{"formula": "BaSnO3", "sg": "Pm-3m", "case": "cubic perovskite structure, in tension along [111], other stresses relaxed", "xc": "HSE06 on r²SCAN geometries", "remark": "past the first instability in r2SCAN; on a coarse k-mesh that may miss the band edges", "band gap (at r2SCAN's highest stress) [eV]": 0.00}
{"formula": "CaO", "sg": "Fm-3m", "case": "under [100] uniaxial tensile stress", "xc": "HSE06 on r²SCAN geometries", "remark": "past the first instability in r2SCAN; on a coarse k-mesh that may miss the band edges", "band gap (at r2SCAN's highest stress) [eV]": 4.74}
{"formula": "MgAl2O4", "sg": "Fd-3m", "case": "(311) cleavage, spinel, cleaved through an atomic plane whose atoms are split between the two fracture surfaces, O-terminated on both", "xc": "r2SCAN", "remark": "this cut was chosen for its relaxed work, and a flat one may break fewer bonds; on a k-mesh that may miss the band edges", "computed band gap (at a rigid opening of 1.05 Å) [eV]": 3.21, "computed band gap (at a rigid opening of 1.4 Å) [eV]": 2.31, "computed band gap (at a rigid opening of 1.9 Å) [eV]": 1.23, "computed band gap (at a rigid opening of 2.6 Å) [eV]": 0.17, "computed band gap (at a rigid opening of 3.6 Å) [eV]": 0.00}
{"formula": "BAs", "sg": "F-43m", "case": "under hydrostatic tension", "xc": "r2SCAN", "remark": "on a k-mesh that may miss the band edges", "computed band gap (at 0% mean linear strain) [eV]": 1.37, "computed band gap (at 0.8% mean linear strain) [eV]": 1.39, "computed band gap (at 2% mean linear strain) [eV]": 1.43, "computed band gap (at 4% mean linear strain) [eV]": 1.48, "computed band gap (at 6% mean linear strain) [eV]": 1.52, "computed band gap (at 8% mean linear strain) [eV]": 1.56}
{"formula": "SiC", "sg": "P63mc", "case": "6H polytype, in tension along [2-1-10], other stresses relaxed", "xc": "HSE06 on r²SCAN geometries", "remark": "on a coarse k-mesh that may miss the band edges", "band gap (at r2SCAN's highest stress) [eV]": 0.00}
{"formula": "AlAs", "sg": "F-43m", "case": "in shear on (110) along [1-10], other stresses relaxed", "xc": "HSE06 on r²SCAN geometries", "remark": "on a coarse k-mesh that may miss the band edges", "band gap (at r2SCAN's highest stress) [eV]": 0.00}
{"formula": "BP", "sg": "F-43m", "case": "under [100] uniaxial tensile stress", "xc": "r2SCAN", "remark": "on a k-mesh that may miss the band edges", "computed band gap (at 0% tensile strain) [eV]": 1.41, "computed band gap (at 1% tensile strain) [eV]": 1.33, "computed band gap (at 2.5% tensile strain) [eV]": 1.21, "computed band gap (at 5% tensile strain) [eV]": 1.02, "computed band gap (at 7.5% tensile strain) [eV]": 0.85, "computed band gap (at 10% tensile strain) [eV]": 0.69}
{"formula": "GaP", "sg": "F-43m", "case": "pure shear stress on the (111) plane in the [-1-12] direction", "xc": "HSE06 on r²SCAN geometries", "remark": "on a coarse k-mesh that may miss the band edges", "band gap (at r2SCAN's highest stress) [eV]": 0.00}
{"formula": "InP", "sg": "P63mc", "case": "(10-10) cleavage, wurtzite, cleaved across the 2.41 Å interlayer spacing, mixed In/P termination on both faces", "xc": "r2SCAN", "remark": "on a k-mesh that may miss the band edges", "computed band gap (at a rigid opening of 0.15 Å) [eV]": 1.04, "computed band gap (at a rigid opening of 0.3 Å) [eV]": 0.98, "computed band gap (at a rigid opening of 0.45 Å) [eV]": 0.92, "computed band gap (at a rigid opening of 0.6 Å) [eV]": 0.86, "computed band gap (at a rigid opening of 0.8 Å) [eV]": 0.78, "computed band gap (at a rigid opening of 1.05 Å) [eV]": 0.68}